First-principles data

Q: What does r2SCAN+rVV10 give for orthorhombic MoP<sub>2</sub>(010) deposited on orthorhombic Ca<sub>2</sub>SiO<sub>4</sub>(110)?
A: The shortest nearest-neighbor distance across the interface is 2.95 Å and the interfacial dipole shift is 1.86 eV.

Task: estimate the r2SCAN+rVV10 with HSE06 band edges result for CdI<sub>2</sub>/PbI<sub>2</sub> bilayer (remark: this method failed a lab check: barrier for holes).
Answer: valence band offset (PbI<sub>2</sub> relative to CdI<sub>2</sub>) -0.125 eV

Task: estimate the r2SCAN+rVV10 result for Pbcn Mo2C(101) on P-3m1 HfTe2(0001).
Answer: ideal work of separation 1.55 J m⁻², shortest nearest-neighbor distance across the interface 2.66 Å and ΔΦ (Mo<sub>2</sub>C relative to HfTe<sub>2</sub>) -0.808 eV

Q: What does r2SCAN+rVV10 give for Fm-3m PbS(110) on Fd-3m Lu2Sn2O7(110)?
A: The ideal work of separation is 0.601 J m⁻², the shortest nearest-neighbor distance across the interface is 2.26 Å and the interfacial dipole shift is 0.825 eV.

Task: estimate the r2SCAN+rVV10 with HSE06 band edges result for rhombohedral RbErS<sub>2</sub>(10-14) contacted by cubic Au(110), fit 3 (remark: this method failed a lab check: a barrier's change between two metals on one substrate; 4f levels left out).
Answer: Schottky barrier height for electrons 1.28 eV and Schottky barrier height for holes 1.88 eV

Task: estimate the r2SCAN+rVV10 result for hexagonal CoSn(0001) deposited on orthorhombic MoP<sub>2</sub>(010).
Answer: ideal work of separation 2.87 J m⁻², shortest nearest-neighbor distance across the interface 2.09 Å and ΔΦ (CoSn relative to MoP<sub>2</sub>) -0.199 eV

Q: What does r2SCAN+rVV10 give for cubic Ag(110) deposited on tetragonal Nb<sub>4</sub>O<sub>5</sub>(100)?
A: The ideal work of separation is 1.86 J m⁻², the shortest nearest-neighbor distance across the interface is 2.62 Å and the ΔΦ (Ag relative to Nb<sub>4</sub>O<sub>5</sub>) is -0.0334 eV.

Task: estimate the r2SCAN+rVV10 result for cubic Au(110) deposited on orthorhombic BiCuS<sub>2</sub>(001).
Answer: shortest nearest-neighbor distance across the interface 2.40 Å and interfacial dipole shift 0.317 eV

Q: What does r2SCAN+rVV10 give for cubic Au(100) deposited on cubic SnTe(100) (remark: this method failed a lab check: work of separation)?
A: The ideal work of separation is 1.25 J m⁻².

Q: What does r2SCAN+rVV10 give for cubic Cu(100) deposited on cubic Dy<sub>2</sub>O<sub>3</sub>(110)?
A: The shortest nearest-neighbor distance across the interface is 2.00 Å and the interfacial dipole shift is 2.23 eV.

Task: estimate the r2SCAN+rVV10 result for orthorhombic Bi<sub>2</sub>S<sub>3</sub>(100) deposited on tetragonal BaTiO<sub>3</sub>(110).
Answer: ideal work of separation 0.690 J m⁻², shortest nearest-neighbor distance across the interface 2.79 Å and interfacial dipole shift 0.216 eV

Q: What does r2SCAN+rVV10 give for cubic Pt(100) deposited on tetragonal PrOBr(001), fit 2 (remark: this method failed a lab check: work of separation)?
A: The ideal work of separation is 0.706 J m⁻².

Q: What does r²SCAN give for CdZnTe<sub>2</sub>(001) contacted by Cr?
A: The specific interfacial energy is 2.10 J m⁻².

Q: What does r2SCAN+rVV10 with HSE06 band edges give for orthorhombic ZrO<sub>2</sub>(100) contacted by hexagonal Mg(10-10) (remark: this method failed a lab check: a barrier's change between two metals on one substrate)?
A: The Schottky barrier height for electrons is 0.801 eV and the Schottky barrier height for holes is 4.70 eV.
Experimentally, Mg on ZrO2 has a Schottky barrier for electrons of 2.6 eV (ALD film on (100) Si, internal photoemission).

Task: estimate the r2SCAN+rVV10 result for F-43m AlAs(111)A on P-3m1 CaZn2As2(0001).
Answer: ideal work of separation 1.28 J m⁻², shortest nearest-neighbor distance across the interface 2.47 Å and interfacial dipole shift 0.381 eV

Q: What does r2SCAN+rVV10 give for La<sub>2</sub>O<sub>3</sub>(0001) (A-type sesquioxide structure) covered by Mo(110)?
A: The separation between the metal and substrate slabs is 1.52 Å.